Crystal	Symmetry	Case	Theory	Calculated largest energy gap near the Fermi level [eV]	Calculated electronic gap between occupied and empty levels [eV]
GaAl5N3P3	Cm	S substitutional on N (site 3 of 3), 1 out of 9	DFT (PBE)	0.360	0.000